compound & space group & functional & remark & E$_{form}$ [eV atom⁻¹] \\
\hline
Bi2MoO6 & Aea2 & SCAN & doubtful: it includes the strain energy of another functional's geometry & -1.74 \\
NbVMo3 & Cmcm & PET-OMAD-S (machine-learned potential) & - & -0.09 \\
ordered AgCd$_{0.5}$Hg$_{1.5}$AlS$_4$ & C2, no. 5 & DFT-r2SCAN & - & -0.57 \\
CdSn$_4$Te$_5$ & I4, no. 79 & DFT (LDA) & doubtful: it includes the strain energy of another functional's geometry & -0.28 \\
Co$_2$PtNi$_3$Al$_6$ & P2/m, no. 10 & DFT-HSE06 & doubtful: it includes the strain energy of another functional's geometry & -0.76 \\
BeZnGe$_2$As$_4$ & I$\bar{4}$, no. 82 & DFT-PBEsol & - & -0.14 \\
Zr$_5$ZnPb$_3$ & P6$_3$/mcm, no. 193 & LAK & doubtful: it includes the strain energy of another functional's geometry & -0.27 \\
Hf$_2$TaS$_4$Se$_2$ & P$\bar{3}$m1, no. 164 & HSE06+D3(BJ) & - & -1.54 \\
Sc2Cu4AlGa5 & Cmmm & DFT-r2SCAN & - & -0.33 \\
ordered Ba$_{0.5}$Sr$_{0.5}$Ag$_4$Zn & P$\bar{6}$m2, no. 187 & MACE-MPA-0 (machine-learned potential) & - & -0.19 \\
Hf3Pt2Se10 & C2/m & r2SCAN+rVV10 & - & -1.08 \\
Au2Ag7Ga2 & C2/m & DFT-HSE06 & doubtful: it includes the strain energy of another functional's geometry & -0.03 \\